Computed values

* PbAs$_2$S$_4$ in Pnma, no. 62: PBE hole effective mass m$_h$* harmonically averaged over directions 0.860 m0